## methylated amorphous SiO2 (a model of SiOCH), with 2.8 Si-CH3 and 1.4 OH per nm², reaction O-H* + Hf(NMe2)4 → O-Hf(NMe2)3* + HNMe2 (Hf(NMe2)4 = tetrakis(dimethylamido)hafnium) at a full inhibitor layer of butylphosphonic acid (bound by BuPO3H2 + OH* → PC4H10O3* + H2O; 0.7 per nm²), 1.45 nm² cell
r2SCAN+rVV10 results
remark: not checked against measurements; one patch of a glass that a learned potential made; the slab may have a lower form; the top may be a constrained point on the way into the layer
saddle-point energy relative to the isolated reactants: -0.36 eV